Formula  Space group  System  Theory  Antiferromagnetic ordering temperature T_N from linear-response exchange parameters [K]
GdNiSi3  Cmmm, No. 65  transition: Néel  r²SCAN+U linear response, Monte Carlo  32